First-principles data

Q: What does revTPSS give for hexagonal BiHf$_3$InMnZr$_3$ (P$\bar{6}$) (superlattice period 1 + 1)?
A: The near-Fermi-level density of states (DOS, window half-width ≈ 0.4 eV) is 0.987 states/eV per atom.

Task: estimate the mBEEF result for antiperovskite InNSc$_3$.
Answer: near-Fermi-level density of states (DOS, window half-width ≈ 0.4 eV) 0.466 states/eV per atom

Q: What does GGA-PBEsol give for orthorhombic Cu$_3$Ni$_3$Ti$_4$ (Cmme) (superlattice period 2 + 2)?
A: The near-Fermi-level density of states (DOS, window half-width ≈ 0.4 eV) is 0.845 states/eV per atom.

Task: estimate the GGA-PBEsol result for NaCl-type indium antimonide.
Answer: near-Fermi-level density of states (DOS, window half-width ≈ 0.4 eV) 0.587 states/eV per atom